First-principles data

At the PBE+D3(BJ) level, a nanosheet of ZnSiCS (remark: doubtful) shows an electron work function of 3.92 eV.

According to DFT-PBE, the neutral point defect V(Zr) (4-fold site) in HfZr2TiO8 (I-4) (24-atom supercell, elemental reference states) has an E_form of 15.83 eV.